Formula & Symmetry & System & Theory & Remark & Result \\
\hline
Ti2NbCN2 & Imm2 & - & PET-OMAD-S (machine-learned potential) & - & polycrystalline shear modulus in the Voigt-Reuss-Hill approximation 162.5 GPa; aggregate Young's modulus Y (VRH) 403.1 GPa; ν (Hill average) 0.240; longitudinal wave velocity of the polycrystalline aggregate 8.638 km/s; polycrystalline transverse sound velocity 5.050 km/s; θ_D from elastic constants 775.7 K \\
BaAgIn2 & R3m & - & PET-OMAD-S (machine-learned potential) & - & c44 17.83 GPa; ν (Hill average) 0.279; longitudinal wave velocity of the polycrystalline aggregate 3.087 km/s; polycrystalline transverse sound velocity 1.710 km/s; θ_D from elastic constants 182.8 K \\
TaMo8 & I4/mmm & - & r²SCAN & - & mean atomic volume 15.9 Å^3/atom \\
Zr2PtCuAl4 & Amm2 & - & WC & - & DOS near E_F (about ±0.2 eV) 0.561 states/eV per atom \\
Ga2B4As3Sb3 & P3m1 & -1% biaxial strain in the (0001) plane & r²SCAN & without LO-TO splitting & highest optical phonon frequency at Γ 659 1/cm \\
RaBi2O6 & P-31m & - & LDA & doubtful: it includes the strain energy of another functional's geometry & E_form -1.66 eV/atom \\
LaEr2Al & P4/mmm & on the lattice of LaEr2In & r²SCAN & doubtful & DOS near E_F (about ±0.2 eV) 1.859 states/eV per atom \\
BiSbIn2O6 & Pmn21 & -1% uniaxial strain along [001] & optB88-vdW & - & energy difference ΔE with respect to the unstrained lattice 0.567 meV/atom; uniaxial normal stress (compression negative) -1.258 GPa \\
Ga3B2As4Sb & R3m & - & PET-OMat-S+D3(BJ) (machine-learned potential) & - & c44 42.45 GPa; ν (Hill average) 0.254; empirically estimated Vickers hardness 7.231 GPa; longitudinal wave velocity of the polycrystalline aggregate 5.180 km/s; polycrystalline transverse sound velocity 2.974 km/s; θ_D from elastic constants 362.3 K \\
BaNiRhP2 & I-4m2 & - & HSE06 & - & mean atomic volume 19.2 Å^3/atom \\
Li4ZnN2 & R-3m & - & r2SCAN+D3(BJ) & - & calculated minimum direct energy gap 2.400 eV \\
SnHg2TeSSe & P21 & at 3 GPa & MACE-MPA-0 (machine-learned potential) & - & mean atomic volume 25.1 Å^3/atom \\
V2H & C222 & - & PBEsol & - & intrinsic resistivity at 300 K 15.9 μΩ·cm \\
V2WMo & Fm-3m & at 6 GPa & PBEsol & - & lowest optical phonon frequency at Γ (imaginary shown as negative) 203.6 1/cm \\
YAl2 & P6/mmm & -1% biaxial strain in the (0001) plane & HSE06 & - & mean atomic volume 20.7 Å^3/atom \\
Ge3Si7 & Imm2 & +1% uniaxial strain along [010] & r²SCAN & - & lowest optical phonon frequency at Γ (imaginary shown as negative) 85.03 1/cm \\
Zr3TiV2C6 & P3m1 & - & LDA & - & DOS near E_F (about ±0.4 eV) 0.366 states/eV per atom \\
Ti2PtNiGe2 & R3m & - & AM05 & - & calculated E_gap 0.80 eV \\
SrCu & R-3m & - & optB88-vdW & - & lowest optical phonon frequency at Γ (imaginary shown as negative) 73.73 1/cm \\
Al4AsSb3 & R3m & - & LDA & - & calculated minimum direct energy gap 0.342 eV \\
SrCaNBr & P63mc & - & evGW0@r2SCAN & - & calculated E_gap 3.56 eV \\
BaPdAgZn & R3m & - & HSE06 & - & mean atomic volume 25.4 Å^3/atom \\
Au3AlRh2S6 & C2/m & - & LDA & doubtful: it includes the strain energy of another functional's geometry & E_form -0.62 eV/atom \\
AgGeBi & P3m1 & - & PBEsol & - & bulk modulus 68 GPa \\